Computed values

Crystal, Space group, System, Method, Remark, DOS near E_F (about ±0.2 eV) [states/eV per atom]
Hf4CuZn3, P4/mmm, "(110) surface, 4.6 Å film", r2SCAN meta-GGA, doubtful, 0.858
NbWTe4, Cm, -, r²SCAN+rVV10, -, 0.473